| Formula | Symmetry | Method | Result |
|---|---|---|---|
| HfTi2Ni4As4 | Pm | r2SCAN meta-GGA | electrons per atom (filled shells, Hf 5d) 3.2; band centre from the Fermi level (filled shells, Hf 5d) -3.45 eV; electrons per atom (filled shells, Ti 3d) 3.0; band centre from the Fermi level (filled shells, Ti 3d) -2.39 eV; electrons per atom (filled shells, Ni 3d) 8.9; band centre from the Fermi level (filled shells, Ni 3d) -2.41 eV |
| V8Mo3 | C2/m | r2SCAN meta-GGA | electrons per atom (filled shells, V 3d) 3.9; band centre from the Fermi level (filled shells, V 3d) -1.46 eV; electrons per atom (filled shells, Mo 4d) 5.5; band centre from the Fermi level (filled shells, Mo 4d) -2.18 eV |
| La5Sb2AsN | P4/mmm | r2SCAN+rVV10 | electrons per atom (filled shells, N 2p) 3.8; band centre from the Fermi level (filled shells, N 2p) -3.10 eV |
| BaNiFeF7 | Cc | r2SCAN+U | electrons per atom (filled shells, F 2p) 5.7; band centre from the valence band top (filled shells, F 2p) -3.08 eV |
| BaRh4Sb2O12 | I4/m | r2SCAN meta-GGA | electrons per atom (filled shells, Sb 5p) 1.0; band centre from the valence band top (filled shells, Sb 5p) -6.52 eV; electrons per atom (filled shells, O 2p) 5.0; band centre from the valence band top (filled shells, O 2p) -4.63 eV |
| Eu3VO5(OH)3 | P21/m | r2SCAN meta-GGA | electrons per atom (filled shells, O 2p) 4.8; band centre from the Fermi level (filled shells, O 2p) -4.02 eV; electrons per atom (filled shells, H 1s) 0.3; band centre from the Fermi level (filled shells, H 1s) -7.12 eV |
| SrCa2MgPd | P4/mmm | r2SCAN meta-GGA | electrons per atom (filled shells, Pd 4d) 9.7; band centre from the Fermi level (filled shells, Pd 4d) -3.20 eV |
| Sc9ZrIn2 | P4/mmm | r2SCAN meta-GGA | electrons per atom (filled shells, In 5p) 2.9; band centre from the Fermi level (filled shells, In 5p) -1.90 eV |